* (001)-oriented BaNbRhAs2 surface in I-4m2, #119, terminated by a half-occupied layer of Ba, with As beneath: r²SCAN vacuum work function 1.47 eV
* (001)-oriented TaVW surface in Imma, #74, terminated by a half-occupied layer of V, with Ta beneath: r²SCAN vacuum work function 3.91 eV
* (001)-oriented Sr3Zn3In surface in Cmcm, #63, SrZn-terminated, with Sr beneath: r²SCAN vacuum work function 2.74 eV
* (0001)-oriented Sc3PtAl3Ge2 surface in P-62m, #189, Sc3Pt-terminated, with Al3Ge2 beneath: r²SCAN vacuum work function 3.90 eV
* ScPtZn in Cmcm, (130) surface, ending in Pt over Sc: r²SCAN vacuum work function 3.81 eV
* YCu2Ge2 in I4/mmm, (001) surface, ending in half a plane of Y over Ge: r²SCAN vacuum work function 3.21 eV
* (010)-oriented Ta3AlC surface in Cmcm, #63, Al-terminated, with 2 Ta beneath: r²SCAN vacuum work function 4.32 eV
* (10-1)-oriented PdPtZn surface in Pm, #6, Pd-terminated, with Zn and Pt beneath: r²SCAN vacuum work function 4.54 eV
* (111)-oriented ScTiFe4 surface in F-43m, #216, Sc-terminated, with Fe beneath: r²SCAN vacuum work function 3.42 eV
* (10-12)-oriented YbCuSi surface in P6_3/mmc, #194, CuSi-terminated, with 2 Yb beneath: r²SCAN vacuum work function 2.97 eV
* (20-1)-oriented Y2Cr2C3 surface in C2/m, #12, Y-terminated, with C beneath: r²SCAN vacuum work function 3.21 eV
* (111)-oriented cubic Laves phase NbCo2 surface, terminated by 3 Co, with Nb beneath: r²SCAN vacuum work function 4.95 eV